Calculated properties

r²SCAN run on diffusion of the N vacancy along the (0001) twin boundary in WC-type TaN (remark: not checked against measurements) finished: defect segregation energy, E_seg, from the TaN bulk to the boundary (negative for attraction) = -1.77 eV
RPBE//rev-vdW-DF2 run on the reaction CH3CHOH* → CH3CHO* + H* on Ru(0001) (remark: not checked against measurements) finished: reaction energy with each species adsorbed separately = -0.43 eV
HSE run on CdPt2Sr2 (space group Immm, orthorhombic), r2SCAN-optimized geometry with lattice parameters a < b < c finished: ballistic conductance per unit area across the (001) plane = 0.323 ×10¹⁵ S/m², ballistic conductance per unit area across the (100) plane = 0.502 ×10¹⁵ S/m², ballistic conductance per unit area across the (010) plane = 0.479 ×10¹⁵ S/m², ballistic conductance per unit area across the (110) plane = 0.512 ×10¹⁵ S/m², ballistic conductance per unit area across the (101) plane = 0.498 ×10¹⁵ S/m², ballistic conductance per unit area across the (011) plane = 0.457 ×10¹⁵ S/m²
HSE06-D3(BJ)//r²SCAN+rVV10 run on dried amorphous SiO2, with strained, exposed Si and 1.4 free OH per nm², reaction HfCl4 → HfCl3* + Cl*, 1.45 nm² cell (remark: r2SCAN+rVV10 missed its lab check on barriers; one patch of a glass that a learned potential made; other bonds change too; the slab has a lower form) finished: reaction barrier from the adsorbed state = 1.04 eV, energy of the transition state with respect to the separated reactants = -0.31 eV, largest local barrier along the path, from an on-path minimum = 1.33 eV
r²SCAN+rVV10 run on a-HfO2 with an OH site density of 6.7 sites/nm², reaction O-H* + MoO2Cl2 → O-MoO2Cl* + HCl at a full inhibitor layer of butylphosphonic acid (bound by BuPO3H2 + OH* → PC4H10O3* + H2O; 3.3 per nm²), less one molecule per cell,, 1.19 nm² periodic slab model (remark: not checked against measurements; one patch of a glass that a learned potential made) finished: energy of the transition state with respect to the separated reactants = -0.24 eV, reaction barrier from the adsorbed state = 0.87 eV, ΔE‡ shift of the TS level by the inhibitor (inhibited − uninhibited, best site on each) = 0.88 eV, reaction energy before product desorption, relative to the separated reactants = -0.52 eV, energy of the separated products relative to the separated reactants = -0.47 eV
r²SCAN+rVV10 run on amorphous Zn2SiO4, reaction Si-O + HF → Si-F + H-O of one molecule with one Si-O bond, at one 1.63 Å bond picked as typical, with the attacked Si bonded to 4 O, and the leaving O to 1 Si and 2 Zn at angles of 122° and 129° to the bond, with the molecule beside it, before it reacts (remark: a learned potential made the glass; other bonds change too; the molecule is no longer intact at the start) finished: separation between the Si under attack and the departing O = 1.82 Å, separation between the Si under attack and the incoming molecule's F = 1.78 Å, distance of the transferred hydrogen atom from the molecule's fluorine atom = 1.85 Å, distance between the leaving O and the transferred H = 0.98 Å
HSE06 on r²SCAN geometries run on amorphous InGaZnO4 of low density (4.75 g/cm³), Ga atom (bonded to 4 O at 1.81 to 1.88 Å), defect-free, quenched sample 5 (remark: such values missed their lab check; a learned potential made the glass) finished: C_Q (e²qQ/h) of ⁷¹Ga = 17.5 MHz
a mean-field microkinetic model on r²SCAN+rVV10//rev-vdW-DF2 (worse than guessing on published processes) run on thermal ALD of Ir on Ir(211) using CpIr(C2H4)2 and H2O, doses: 10 Pa for 2 s then 100 Pa for 10 s, with 5 s purges (remark: this model missed its lab check; every site acts as a step edge in the model; the precursor already loosens a ligand as it lands; the model has no sink for the precursor's carbon, so any that stays limits growth; self-limited growth) finished: net areal density of Ir atoms added per cycle at 300 °C = 3.8 atoms/nm², net areal density of Ir atoms added per cycle at 400 °C = 2.5 atoms/nm²
ωB97M-V without VV10//ωB97X-D3(BJ) run on gaseous IrH(PF3)3, name: hydridotris(trifluorophosphine)iridium (remark: not checked against measurements) finished: static isotropic electronic polarizability α_iso = 16.4 Å3
r²SCAN run on bixbyite In2O3 (space group Ia-3, cubic), Au at an interstitial site (Au_{i}), minimum-energy geometry along the jump path (remark: not checked against measurements) finished: lowest of the three principal elastic dipole components, charge +3, Fermi level pinned to the VBM (positive = lattice dilation) = 16.4 eV, second-largest principal value of the elastic dipole tensor P_ij at q = +3 with the Fermi level at the valence band edge (positive sign for expansion) = 23.0 eV, largest principal value of the elastic dipole tensor in charge state +3 with the Fermi level at the VBM (positive for lattice expansion) = 25.6 eV
HSE06//r²SCAN+rVV10 run on initially bare Si0.5Ge0.5(100), with buckled dimers (p(2×2)), after adsorbing 6.5 Br per nm², reaction HBr(g) → Br(surface) + 1/2 H2(g), 1.23 nm² cell (remark: r2SCAN+rVV10 missed its lab check on metals; one random arrangement of the alloy) finished: avg. reaction energy, zero to current coverage = -1.44 eV
transition-state theory on HSE06-D3(BJ)//r²SCAN+rVV10 run on β-Si3N4(0001) surface with 6.0 NH2/nm² and 6.0 NH/nm², reaction N-SiH2(NEt2)* + N → N-SiH2(NEtCHMe)* + NH (hydrogen abstraction by a radical; following N-H* + SiH2(NEt2)2 → N-SiH2(NEt2)* + HNEt2; the grafted Si is bonded to one NH of the surface), computational cell spanning 1.50 nm^2 (remark: not checked against measurements) finished: log10 of the barrier-crossing rate in s⁻¹ per vacant site from the gas phase at 100 °C and 1 Torr = 0.8, log10 of the barrier-crossing rate in s⁻¹ per vacant site from the gas phase at 200 °C and 1 Torr = 1.7, log10 of the barrier-crossing rate in s⁻¹ per vacant site from the gas phase at 300 °C and 1 Torr = 2.3, log10 of the barrier-crossing rate in s⁻¹ per vacant site from the gas phase at 400 °C and 1 Torr = 2.8
HSE06-D3(BJ)//r²SCAN+rVV10 run on H-passivated Si(111), reaction SiHCl(g) + H* → SiH2Cl* (insertion in a surface bond) at a surface Si atom, computational cell spanning 1.15 nm^2 (remark: not checked against measurements) finished: binding energy of the reactant to the surface (negative if bound) = -0.86 eV, energy of reaction from isolated reactants to product = -2.65 eV
rev-vdW-DF2//r²SCAN+rVV10 run on clean Si(001)-(2×1) surface with one P substituted just below the reaction site, reaction SiH4(g) → SiH3* + H* (dissociative adsorption) at the two atoms of one dimer (bare Si and bare Si), 2.36 nm² simulation cell (remark: not checked against measurements) finished: E_ads of the unreacted molecule (negative = bound) = -0.29 eV, energy of the product relative to the separated reactants = -2.05 eV
optB88-vdW//rev-vdW-DF2 run on CH3O adlayer on the Si-terminated CoSi2 (111) facet, periodic surface cell of 1.12 square nanometres (remark: not checked against measurements) finished: average formation energy per adsorbate at a coverage of 0.9 nm⁻², relative to gas-phase CH4, H2O and H2 = 0.20 eV
HSE run on hafnon (HfSiO4), antisite Si on the Hf sublattice (Si_{Hf}), lowest-energy configuration for each charge state (remark: not checked against measurements) finished: formation energy relative to the unstrained crystal at +1.5% hydrostatic volume strain, defect charge 0 = 158 meV, formation enthalpy change of the defect in charge state 0 with -2% equibiaxial strain in the (001) plane = -933 meV, formation enthalpy change of the defect in charge state 0 with +2% equibiaxial strain in the (001) plane = 515 meV, change in defect formation energy at -1% strain under uniaxial stress along [100] for charge state 0, most favorable orientation = -198 meV, change in defect formation energy at +1% strain under uniaxial stress along [100] for charge state 0, most favorable orientation = 95 meV
RPBE//rev-vdW-DF2 run on the reaction RhCp(CO)2(g) + 5 O2(g) → Rh(s) + 5 CO2(g) + 2 CO(g) + 5/2 H2(g) (remark: this method missed its lab check, putting depositions too far uphill) finished: reaction energy from total electronic energies = -18.67 eV, Gibbs free energy change at 200 °C for gaseous reactants and products each at 1 bar = -20.99 eV, Gibbs free energy change at 300 °C for gaseous reactants and products each at 1 bar = -21.39 eV, Gibbs free energy change at 400 °C for gaseous reactants and products each at 1 bar = -21.80 eV
transition-state theory on r²SCAN+rVV10 run on H-terminated Si(001)-(2×1) apart from the reaction site, with one As atom in the nearest equivalent top-layer site not bonded to the reaction site, reaction SiH2Cl2(g) → SiH2Cl* + Cl* (dissociative adsorption) at the two atoms of one dimer (bare Si and bare Si), As site unoccupied by H, 2.36 nm² periodic cell (remark: this method missed its lab check on barriers) finished: log10 r (r in s⁻¹ per free site), from the gas phase at 1 Torr and 400 °C = 3.3, log10 r (r in s⁻¹ per free site), from the gas phase at 1 Torr and 600 °C = 2.9, log10 r (r in s⁻¹ per free site), from the gas phase at 1 Torr and 800 °C = 2.6, log10 r (r in s⁻¹ per free site), from the gas phase at 1 Torr and 1000 °C = 2.5, base-10 logarithm of the rate constant (s⁻¹) at 400 °C, with the adsorbed state as the initial state = 11.4, base-10 logarithm of the rate constant (s⁻¹) at 600 °C, with the adsorbed state as the initial state = 11.5
rev-vdW-DF2 run on Al2Zr3 (space group P42/mnm, tetragonal) finished: heat of formation at 298 K from harmonic phonons = -0.398 eV per atom
r²SCAN run on amorphous oxide of Ga and Zn in the atomic ratio 5:1, Ga atom (neighbours O at 1.84, 1.93, 1.93, 1.94 and 2.15 Å; nearest metal Ga at 2.87 Å; 2.54 Å from the defect) at interstitial H (charge 0; as H on metal; nearest metals Zn at 1.8 Å, Zn at 2.3 Å, Ga at 2.5 Å, Ga at 2.9 Å and Ga at 3.1 Å) (remark: a learned potential made the glass; this method's Ga and In couplings were 30 to 70% too small in two measured radicals; the isotropic part lacks core polarization; this form is never the stable one in HSE06) finished: Fermi contact term of the ⁶⁹Ga nucleus = -26.8 MHz, smallest-magnitude principal value of the ⁶⁹Ga hyperfine tensor = -26.0 MHz, intermediate-magnitude principal value of the ⁶⁹Ga hyperfine tensor = -26.8 MHz, ⁶⁹Ga hyperfine principal value (largest in magnitude) = -27.6 MHz
ωB97M-V//ωB97X-D3(BJ) (ωB97X-V for some structures) run on gas-phase reaction MoOCl4 + SiH3OH → Mo(OSiH3)(OH)Cl4, second reactant: a molecular model of a lone silanol, in its smallest model; surface modeled: silica finished: Eckart tunnelling factor κ at 100 °C for the highest TS = 2.8, Eckart tunnelling factor κ at 200 °C for the highest TS = 1.8, Eckart tunnelling factor κ at 300 °C for the highest TS = 1.5, Eckart tunnelling factor κ at 400 °C for the highest TS = 1.3
harmonic transition-state theory on rev-vdW-DF2 run on the reaction SiClI3* → SiClI2* + I* on Ni/Si-terminated NiSi(111) (remark: this method missed its lab check on barriers; the saddle is mainly another motion than the bond's breaking) finished: log10 k_fwd (s⁻¹) at 200 °C = 12.3, log10 k_fwd (s⁻¹) at 300 °C = 12.4, log10 k_fwd (s⁻¹) at 400 °C = 12.5, 300 °C reverse rate constant per site at unit coverages, log10(k/s⁻¹) = -4.1, log10 γ at 300 °C, γ = reaction probability per gas-surface collision = 0.0
LAK on r²SCAN geometries run on amorphous In-Ga-Zn oxide (In:Ga:Zn = 3:1:1), O atom (bonded to 2 In and 1 Ga at 1.82 to 2.09 Å), defect-free, quenched sample 4 (remark: such values missed their lab check; a learned potential made the glass) finished: ¹⁷O quadrupole coupling constant (C_Q) = 4.81 MHz
GGA-PBEsol run on RbAu4In6 (space group P-6m2), r2SCAN structure finished: v_F (Fermi-surface average) = 9.04 ×10⁵ m/s